Calculated properties

1. SnSiGe2 (Fmm2), +3% biaxial strain in the (001) plane: PBEsol average volume per atom 27.0 Å3/atom
2. Si3GeC2 (Cc): r²SCAN theoretical smallest direct gap 0.429 eV
3. indium monosulfide, two-dimensional structure: PBEsol+D3 CBM depth below vacuum 4.48 eV
4. GeSb2Se2Te2, two-dimensional structure, -1.5% uniaxial strain along a shortest lattice vector: HSE06@PBE (remark: doubtful) valence band maximum below the vacuum level 6.11 eV